1. InGaZnO4 in a low-density amorphous state at 5.24 g/cm³, Zn atom (bonded to 4 O; to 5 O without the defect; 2.42 Å from the defect) at an O vacancy holding two H (charge 0; as two H on metals; the missing O was bonded to 2 In and 2 Zn; nearest metals Zn at 2.1 Å, In at 2.2 Å, Zn at 2.6 Å, In at 3.2 Å and Ga at 3.4 Å): DFT (r2SCAN) (remark: not checked against measurements; a learned potential made the glass; includes a lasting rearrangement of the glass; with the core hole its sign may differ) initial-state contribution to the Zn 1s binding energy shift from the average over Zn atoms in the defect-free film 0.33 eV, Zn 1s binding energy shift in the initial-state approximation, relative to the same atom without the defect 0.29 eV